DFT results

* SiGe₃S₄Se₄ (Imm2): r2SCAN+D3(BJ) mean separation ⟨d⟩ between germanium and its 4 closest neighbors 2.296 Å
* In₂Ge₂O₇ (P2₁/c): HSE mean separation ⟨d⟩ between germanium and its 4 closest neighbors 1.742 Å
* Ag₄Zn₂SnGeS₈ (P1): HSE mean separation ⟨d⟩ between germanium and its 4 closest neighbors 2.236 Å
* Zn2SnGeN4 (Pc): HSE mean separation ⟨d⟩ between germanium and its 4 closest neighbors 1.863 Å, mean separation ⟨d⟩ between tin and its 4 closest neighbors 2.052 Å
* Zn₂Ge₂PAs₃ (C2): HSE mean separation ⟨d⟩ between germanium and its 4 closest neighbors 2.415 Å
* In₄SiGe₃O₁₄ (P1): HSE mean separation ⟨d⟩ between germanium and its 4 closest neighbors 1.739 Å
* La₂Ti₂GeO₉ (C2/m): HSE mean separation ⟨d⟩ between germanium and its 4 closest neighbors 1.738 Å
* K₃RbGe₂As₄ (Cm): HSE mean separation ⟨d⟩ between germanium and its 4 closest neighbors 2.460 Å